Simulation summary

Crystal, Space group, Theory, Calculated Eg [eV]
PbAs2Te4, "C2/m, monoclinic", hybrid DFT (HSE06), 1.01